Computed values

DFT-HSE06 gives trigonal ZrNb₂Si₂C₅ [P3m1, trigonal] an E_form of 0.0 eV per atom.

DFT-PBEsol predicts that monoclinic MnPt₂Ni₂ [C2/m, monoclinic] (remark: not the ground state; without LO-TO splitting) has a maximum zone-center phonon frequency (no LO-TO splitting) of 247 cm^-1.

DFT-r2SCAN gives LaYMo2N6 [Amm2] (-2.25% biaxial strain in the (010) plane, other dimensions held) a ΔE vs. the undeformed cell of 14.40 meV/atom and a mean biaxial stress (tension positive) of -7.468 GPa.

rev-vdW-DF2 gives tetragonal Sc₂IrPd [P4/mmm, tetragonal] a density of electronic states g(E) within roughly 0.2 eV on either side of the Fermi level of 0.518 states/eV per atom and an average band velocity magnitude at E_F of 5.242 10⁵ m/s.

BEEF-vdW predicts that CsCl-type LaIn (remark: without LO-TO splitting) has a maximum zone-center phonon frequency (no LO-TO splitting) of 94 cm^-1.

PET-OMat-S (machine-learned potential) predicts that tetragonal AuFe₂Zn [P4/mmm, tetragonal] has an E_form of 0.0 eV per atom.

DFT-PBEsol predicts that Mo2W5 [R-3m] has an atomic volume of 16 Å^3/atom.

vdW-DF3-opt2 predicts that tetragonal TiCu₃S₄ [I4̄2m, tetragonal] has an atomic volume of 18 Å^3/atom.

DFT-HSE06 gives orthorhombic Cu₂GeS₂Te [Imm2, orthorhombic] (external pressure of 12 GPa) an atomic volume of 19 Å^3/atom.

DFT-r2SCAN predicts that rhombohedral ordered Ba₀.₅Sr₀.₅Te [R3̄m, rhombohedral] (under uniaxial strain of +3% in the [112̄0] direction) (remark: without LO-TO splitting) has a maximum zone-center phonon frequency (no LO-TO splitting) of 130 cm^-1.

PET-OMat-S (machine-learned potential) gives monoclinic Cu₂CdSnTeS₃ [Cm, monoclinic] a transverse sound velocity v_t of the polycrystalline aggregate of 2.072 km/s and a Debye temperature from elastic constants of 240.4 K.

HSE06+D3 predicts that CaAl2S4 [R-3m] (+1.5% shear strain between [1-100] and [0001]) has a lowest q = 0 optical phonon frequency ν_opt (minus sign if imaginary) of 53.36 cm^-1.

DFT (LDA) predicts that tetragonal VIr₂Rh [P4/mmm, tetragonal] has an E_form of -0.5 eV per atom.

SevenNet-l3i5 (machine-learned potential) gives Ta2W2Mo [I4mm] (+2% uniaxial strain along [100]) a ΔE vs. the undeformed cell of 3.120 meV/atom and a longitudinal stress in uniaxial tension (+) or compression (−) of 2.937 GPa.

MACE-MPA-0 (machine-learned potential) gives orthorhombic TiHg [Pmma, orthorhombic] (remark: without LO-TO splitting) a maximum zone-center phonon frequency (no LO-TO splitting) of 183 cm^-1.

DFT-PBEsol gives tetragonal Ba₃Cr₂S₆ [I4/mmm, tetragonal] a bulk modulus of 57 GPa.